[r²SCAN] Cr (chromium metal) (Pm-3n), Sb substitutional (14-fold site), substituted fraction x = 1/32: substitution energy = 1.45 eV
[HSE06] Mg2Sc2Cu (I4/mmm), (110) surface, 6.9 Å film (remark: doubtful: it includes the strain energy of another functional's geometry): surface energy = 1.15 J/m2
[r²SCAN] Pt3Pd3Zn (P63/m), neutral O interstitial, 28-atom cell: largest shift of a host atom = 0.303 Å
[LDA] (100) Ir₂Rh surface (I4/mmm), 5.4 Å thin film: surface energy = 3.89 J/m2
[PBEsol] (100) SrAgIn₂Sn surface (I4mm), 4.6 Å thin film: mean distance to the nearest neighbour = 2.930 Å, distance between the film's outermost nuclei = 2.620 Å, shortest distance between two atoms = 2.823 Å
[TM] KTl (Cmce), neutral K vacancy defect (next to 4 K and 6 Tl), supercell size: 24 atoms: net spin moment of the cell = 0.938 μB, largest spin moment on one atom = 0.040 μB
[HSE06] CsTiO₆I (P312): calculated smallest direct gap = 3.808 eV
[r²SCAN] (010) FeIr₃Zn₂ surface (Cmmm), 12.7 Å thin film: work function = 5.06 eV
[HSE06] CrGaB₂O₆ (R-3): calculated widest gap near the Fermi level = 5.043 eV, calculated gap between filled and empty levels = 5.043 eV, largest spin moment on one atom = 2.890 μB
[PBEsol] (110) CuAlGe surface (F-43m), 10.1 Å thin film: work function = 4.64 eV
[r²SCAN] Ta₇Ag (Im-3m): energy of formation = 0.15 eV/atom
[PBEsol] In₂AsPS₄Se₄ (C2): volume = 26.1 Å³/atom
[HSE12+SOC] AgAlO₂ (silver aluminum oxide), (100) slab, thickness: approx. 11 Å: electron affinity = 4.26 eV
[r²SCAN] MnFe₃Ni₄ (P2/m): lattice constant a = 4.287 Å, lattice constant b = 2.601 Å, lattice constant c = 8.456 Å
[r²SCAN] Ca₅Zn₂Sb (Fmmm), neutral Ca vacancy defect (14-fold site), supercell size: 32 atoms: mean outward shift of the defect site's first shell of neighbours = -0.046 Å, largest shift of a host atom = 0.216 Å
[PBEsol] Rb₂SrSn₂S₄ (C2/m): energy of formation = -1.12 eV/atom
[r²SCAN] (001) IrNi₂ surface (I4/mmm), 5.1 Å thin film: mean distance to the nearest neighbour = 2.503 Å, distance between the film's outermost nuclei = 3.351 Å, shortest distance between two atoms = 2.503 Å
[r²SCAN] Au2CuIn (I-4m2), Hg substituting for In, 1 in 9: substitution energy = 0.68 eV
[PBEsol] ZrAu₂, (100) slab, thickness of about 7 Å, with substitution of the outermost Au by Cu: calculated band gap = 0.00 eV
[HSE06] Zr₅Sn₃Si (P6₃/mcm), neutral Sn vacancy defect, pure-element reservoirs, 36-atom supercell (remark: doubtful: it includes the strain energy of another functional's geometry): defect formation energy = 4.12 eV
[r²SCAN] GaBP₂ (Pm), neutral interstitial Li, pure-element reservoirs, 24-atom supercell: defect formation energy = 0.96 eV
[optB88-vdW] HfZrSSe₃ (P-3m1), neutral Zr-on-Hf antisite, pure-element reservoirs, 48-atom supercell (remark: doubtful: it includes the strain energy of another functional's geometry): defect formation energy = 0.13 eV
[HSE06] MnPt4Pd3 (C2/m): density of states within about 0.4 eV of the Fermi level = 0.571 states/eV per atom, spin polarisation near the Fermi level = -22.77 %, largest spin moment on one atom = 4.299 μB
[HISS+SOC] (11-20) Cs₄ZnAs₂ surface (R-3m), 12.3 Å thin film (remark: doubtful: it includes the strain energy of another functional's geometry): surface energy = 0.21 J/m2